Computed values

Q: What does r²SCAN give for V5W4Al (P4/mmm, #123)?
A: The width of the energy range where the principal components of Re ε differ in sign is 0.00 eV and the mean imaginary part of the interband dielectric function from 800 to 2500 nm is 64.

Q: What does r²SCAN give for La2PdZn5 (Cmcm, #63)?
A: The average La Bader charge is 1.46 e, the average Pd Bader charge is -1.21 e and the average Zn Bader charge is -0.34 e.

Task: estimate the r²SCAN result for the Mössbauer hyperfine parameters of 57Fe in Hf2FePdBi2 (I-42d, #122).
Answer: Fe Mössbauer isomer shift with respect to α-iron 0.23 mm/s, nuclear quadrupole splitting of Fe 0.06 mm/s, electric field gradient Vzz at Fe 0.37 ×10²¹ V/m² and asymmetry parameter η of the Fe EFG tensor 0.00

Q: What does r²SCAN+rVV10 shifted to the HSE06 gap give for CsTmBeSe3 (P21/m)?
A: The long-wavelength index of refraction is 2.21, the high-frequency dielectric constant ε∞ is 4.90, the n at 589 nm is 2.32, the Δn(λ → ∞) is 0.098, the birefringence at 589 nm is 0.134 and the Abbe no. is 14.